crystal & symmetry & functional & remark & formation energy [eV/atom] \\
\hline
Ge2V2O5 & P-3m1 & LDA & doubtful: it includes the strain energy of another functional's geometry & -1.81 \\